{"compound": "H-terminated Ge(100)-(2×1) (one H per dimer atom)", "system": "band of the N-C stretch of CH2 bonded to C and N (mixed with the C-C stretch of CH3 bonded to C; the lower in wavenumber of 2 such; one mode per cell) at the reacting site after the step Ge-H* + Hf(NEtMe)4 → Ge-NEtMe* + HfH(NEtMe)3, 1.3 nm² supercell", "method": "rev-vdW-DF2", "remark": "not checked against measurements; the product may have lower forms", "integrated IR absorption intensity per cell, polarised along the surface normal [km/mol]": 9.9}
{"compound": "the gas-phase abstraction Cu(dmap)2 + CH3 → Cu(CH3N(CH3)CH2C(CH3)O)(dmap) + CH4", "system": "dmap: 1-dimethylamino-2-propoxide", "method": "transition-state theory with Eckart tunneling on ωB97M-V//ωB97X-D3(BJ)", "remark": "not checked against measurements; spin-contaminated", "log10 rate constant (cm3 molecule-1 s-1, 100 °C, high-P limit)": -16.4, "log10 rate constant (cm3 molecule-1 s-1, 200 °C, high-P limit)": -15.8, "log10 rate constant (cm3 molecule-1 s-1, 300 °C, high-P limit)": -15.3, "log10 rate constant (cm3 molecule-1 s-1, 400 °C, high-P limit)": -14.9}
{"compound": "hydroxylated α-cristobalite SiO2(101) (single silanols, 4.9 OH/nm²)", "system": "reaction O-Si(SiCl3)Cl2* + H2O → O-SiCl2(OH)* + SiHCl3 (co-reactant's ligand exchange; following O-H* + Si2Cl6 → O-Si(SiCl3)Cl2* + HCl; the grafted Si is bonded to one O of the surface; SiCl3 = trichlorosilyl), 1.63 nm² surface cell", "method": "transition-state theory on RPBE//r²SCAN+rVV10", "remark": "r2SCAN+rVV10 missed its lab check on barriers; a higher saddle may lie on the way; other bonds change too", "common logarithm of the rate coefficient in s⁻¹ for reaction from the adsorbed state at T = 300 °C": -4.4, "common logarithm of the rate coefficient in s⁻¹ for reaction from the adsorbed state at T = 400 °C": -2.0}
{"compound": "aqueous conversion of [Sn(C2H6O7P2)(OH)(H2O)]⁻ (distorted seesaw, singlet, ligand bound by 2 phosphoryl O, protonated at alcohol O and phosphoryl O ×2) to [Sn(C2H5O7P2)(H2O)2]⁻ (seesaw, singlet, ligand bound by 2 phosphoryl O, protonated at alcohol O and phosphoryl O)", "system": "balanced by liquid water; ligand, in any protonation state: 1-hydroxyethane-1,1-diphosphonate", "method": "LC-ωPBE-D3(BJ)/SMD//B3LYP-D4 with no outer waters", "remark": "not checked against measurements", "standard Gibbs energy difference (products − reactants) at 25 °C [kJ/mol]": 4.2}